PtPd₃Hf₄ (Pm)
functional: r²SCAN
DOS at E_F: 0.66 per eV per atom